Simulation summary

* W_Sc at the Σ5 (310)[001] STGB in L1₂ Al$_3$Sc, on a Sc site at a distance of 2.2 Å from the grain boundary plane, 1 solute atom per 1.06 nm² of boundary: r2SCAN (remark: not checked against measurements) segregation energy from a substitutional site in bulk Al3Sc (negative if bound) -0.35 eV